First-principles data

At the r²SCAN level, an O atom (bonded to 2 In, 1 Ga and 2 Zn; 3.01 Å from the defect) at an O vacancy (charge 0; the missing O was bonded to 1 In, 1 Ga and 2 Zn; nearest metals In at 1.7 Å, Zn at 1.9 Å, Zn at 2.1 Å, Ga at 2.6 Å and In at 3.3 Å) in amorphous InGaZnO4 (remark: not checked against measurements; a learned potential made the glass; with the core hole its sign may differ) shows an initial-state ΔBE(O 1s) vs. the O mean in the defect-free film of 0.01 eV and an initial-state O 1s core-level shift (CLS) from the same atom's binding energy in the pristine structure of 0.00 eV.

At the rev-vdW-DF2 level, V7Al45 intermetallic in C2/m shows a top of the phonon spectrum, neglecting LO/TO splitting of 444 cm^-1, a zero-point energy of 0.044 eV per atom and a molar vibrational entropy at 298 K (per mole of formula units) of 1295.2 J/(mol K).

At the PBEsol level, the band of the bend of CH bonded to two C and Ru (the 2nd highest in wavenumber of 5 such; one mode per cell) at the reacting site after the step O-H* + RuCp2 → O-Ru(C5H5)* + CpH on Q³ α-cristobalite SiO2(101) surface (4.9 SiOH nm⁻²) (lateral cell size 1.6 nm²) (remark: not checked against measurements; the product may have lower forms) shows an integrated IR absorption intensity per cell, polarised along the surface normal of 0.0 km/mol.

According to ωB97M-V//PBE0-D3(BJ), the gas-phase reaction Ir(C5Me5)(CO)2 + H2 → IrH(CO)2 + C5Me5H (remark: not checked against measurements) has a ΔH_298K for the reaction of 220.0 kJ mol⁻¹, a ΔGr at 298 K and 1 bar of 196 kJ mol⁻¹, a ΔGr at 500 K and 1 bar of 180 kJ mol⁻¹ and a ΔGr at 700 K and 1 bar of 165 kJ mol⁻¹.